Formula; Symmetry; Case; Functional; Remark; Mean electron effective mass [m_e]
trigonal WMoS3Se; P3m1, No. 156; +2.4% biaxial strain in the (0001) plane; PBE+D3(BJ); -; 0.42
monoclinic Al2TaNbO8; Cm, No. 8; +3.6% biaxial strain in the (001) plane; PBE; -; 1.70
ScInAl2N4; P3m1; -2.25% biaxial strain in the (11-20) plane, other dimensions held; PBE; -; 0.30
hexagonal Cu2InGaO4; P-6m2, No. 187; -; PBEsol; doubtful: the gap is so narrow that the bands may be inverted; 0.47